Calculated properties

a-SiO2 with a Ni metal gate | r2SCAN with HSE06 band edges (remark: a learned potential made the glass; doubtful) | p-type barrier height 4.70 eV
Re3W on amorphous Al2O3 | r2SCAN with HSE06 band edges (remark: a learned potential made the glass; doubtful) | p-type barrier height 4.22 eV
a-SiO2 with a Ni3Nb metal gate | r2SCAN with HSE06 band edges (remark: a learned potential made the glass; doubtful) | p-type barrier height 5.02 eV
AlCu on amorphous SiO2 | r2SCAN with HSE06 band edges (remark: a learned potential made the glass; doubtful) | p-type barrier height 5.12 eV